Computed values

| Crystal | Space group | Theory | Nearest-neighbour bond length d(Pd–Ga) [Å] | Nearest-neighbour bond length d(Ga–Si) [Å] | Nearest-neighbour bond length d(Ca–Ga) [Å] |
|---|---|---|---|---|---|
| Ca2Pd3Ga4Si | P-4m2 | DFT-r2SCAN | 2.50 | 2.55 | 3.16 |